Simulation summary

Crystal & Case & Functional & Remark & Result \\
\hline
gas-phase dissociative electron attachment e⁻ + Co(acac)3 → Co(acac)2 + acac⁻ & acac: acetylacetonato & B2GP-PLYP-D3(BJ)//ωB97X-D3(BJ) & not checked against measurements & thermodynamic threshold (T = 0 K) -1.19 eV \\
aminated monoclinic HfO2(001), with 3.8 bridging NH2 and 3.8 bridging OH per nm² & etch step *Hf + *NH2 + HCl(g) + H2O(g) → *Hf-Cl + H2O(g) + NH3(g) (HCl turning NH2 into NH3, with H2O as the proton's relay), 1.06 nm² cell & rev-vdW-DF2//r²SCAN+rVV10 & not checked against measurements; the surface is metastable, as it has a lower form & total binding energy of the two co-adsorbed molecules before reaction (negative if bound) -1.00 eV; reaction energy from the separated reactants to the separated products -0.22 eV; ΔE$_{rxn}$ (separated reactants → separated products, most favourable site found) -0.54 eV; final-state energy before desorption, relative to the separated reactants -1.62 eV \\
pristine Rh(111) & O atom (bonded to C, and to Rh of the surface; accepting an H bond from O) of intact adsorbed hexafluoroacetylacetone (enol), coverage 1.01 × 10¹⁴ cm⁻² & r²SCAN on r²SCAN+rVV10 geometries & - & ground-state partial charge on O from Bader analysis -1.06 e; O Bader charge (core-hole state, incl. hole charge) -0.70 e; screening electrons gained by the adsorbate with the core hole (Bader count, which overstates charge transfer) 0.73 \\
elementary step SiF$_{2}$CH$_{3}$* → CH$_{3}$* + SiF$_{2}$* on CoSi(100) with mixed Co/Si termination & - & r²SCAN+rVV10//rev-vdW-DF2 & the same calculation in rev-vdW-DF2 missed its lab check; the slab's lower magnetic state isn't used & barrier height from the adsorbed reactant to the transition state 0.70 eV \\
surface-mediated loss of the CH$_{3}$NC(CH$_{3}$)NCH$_{2}$ ligand, Ni(CH$_{3}$NC(CH$_{3}$)NCH$_{2}$)* → Ni* + CH$_{3}$NC(CH$_{3}$)NCH$_{2}$*, on Al/Ni-terminated NiAl(110) & - & harmonic transition-state theory on r²SCAN+rVV10//rev-vdW-DF2 & the same calculation in rev-vdW-DF2 missed its lab check on barriers & log₁₀ of the forward rate constant k$_{f}$ (s⁻¹) at 200 °C 6.9; log₁₀ of the forward rate constant k$_{f}$ (s⁻¹) at 300 °C 7.9; log₁₀ of the forward rate constant k$_{f}$ (s⁻¹) at 400 °C 8.6; log10 of the reverse rate coefficient in s⁻¹ per surface site at 300 °C, for unit coverages of the reacting species 9.1 \\
[Ba(NO$_{3}$)(H$_{2}$O)$_{8}$]⁺ dissolved in water & distorted capped square antiprismatic, singlet, ligand bound by 1 O; ligand, in any protonation state: nitrate & ωB97M-V/SMD//B3LYP-D4 with no outer waters & - & Wiberg index of the barium–oxygen bond to the ligand 0.05; maximum barium–water bond order (Wiberg) 0.04 \\
dissociative electron ionisation of an isolated IrHF$_{3}$ molecule into IrF$_{3}$⁺, atomic hydrogen and 2 outgoing electrons & - & PBE0-D3(BJ)//ωB97X-D3(BJ) & not checked against measurements; includes a large, rough spin-orbit shift; a ground state's spin is unsure & thermodynamic threshold (T = 0 K) 13.18 eV \\
amorphous In-Ga oxide (In:Ga = 1:2) & Ga atom (bonded to 4 O; 3.63 Å from the defect) at an O vacancy (charge +2; the missing O was bonded to 2 In and 2 Ga; nearest metals In at 2.1 Å, Ga at 2.4 Å, Ga at 2.5 Å, In at 2.5 Å and Ga at 3.6 Å) & LAK on r²SCAN geometries & such values missed their lab check; a learned potential made the glass & NQCC C_Q for Ga-71 -9.4 MHz \\